Computed values

MEAM (force field) predicts that tetragonal NiTi (space group P4/mmm, #123) has an energy relative to the CsCl-type phase of 0.18 meV/atom.
optB86b-vdW predicts that orthorhombic CaS$_3$ (space group Pmm2, #25) (at 0.5 GPa) has an average Fermi velocity of 13.15 10⁵ m/s.
AM05 predicts that tetragonal ordered In$_{0.25}$Ga$_{0.25}$Al$_{0.5}$P (space group P-4m2, #115) has a volume of 21.9 Å3/atom.
MACE-MPA-0+D3(BJ) (machine-learned potential) predicts that rhombohedral ordered AlTe$_{0.5}$Se$_{0.5}$ (space group R3m, #160) (remark: without LO-TO splitting) has a highest Γ-point phonon frequency of 403 cm^-1.